ordered In0.5Ga0.5P0.25As0.75 (Cm), (010) facet, thickness t = 10.3 Å by PET-MAD-S 1.6 (machine-learned potential) → specific surface energy 0.57 J m-2
wurtzite gallium phosphide (P6_3mc), (10-10) facet, thickness t = 6.7 Å by PBE → specific surface energy 0.62 J m-2 [experimental value: GaP (F-43m): surface energy = 0.94 J/m² ((110) face, fracture energy, fracture experiments)]